Formula	Space group	Theory	Remark	Top optical phonon [cm-1]
CdI2-type MgI₂	P3̄m1	r2SCAN+D3(BJ)	without LO-TO splitting	265